ωB97M-V without VV10//ωB97X-D3(BJ) predicts that gaseous SiCl2(AsH3) (name: (arsine)dichlorosilicon) has a μ of 4.08 D.